Crystal	Space group	Method	Remark	Highest phonon wavenumber at q = 0 (without LO–TO splitting) [cm⁻¹]
BaCu2SiSeS3	P1	DFT-r2SCAN	without LO-TO splitting	510
Ag₂SO₄	I-42m	DFT-r2SCAN	without LO-TO splitting	1055
Ca₃MgO₄	P4/mmm	DFT-r2SCAN	has imaginary modes; without LO-TO splitting	611
Gd₆IrO₁₂	R-3	DFT-r2SCAN	without LO-TO splitting	696
SrLa₂RhO₆	P2₁/c	DFT-r2SCAN	has imaginary modes; without LO-TO splitting	628
Na₂TiO₃	C2/c	DFT-r2SCAN	without LO-TO splitting	797
Co2(OH)3Cl	C2/m	r²SCAN+U	without LO-TO splitting	3721
La₂Ag₂O₂TeS	P4mm	DFT-r2SCAN	without LO-TO splitting	434
LaIr₃Ge₂	P6/mmm	DFT-r2SCAN	has imaginary modes; without LO-TO splitting	266
Sb₄O₅Br₂	P2₁/c	DFT-r2SCAN	without LO-TO splitting	830
double perovskite Sr₂YRuO₆	-	DFT-r2SCAN	without LO-TO splitting	758
MgSe₂	Pnnm	DFT-r2SCAN	without LO-TO splitting	279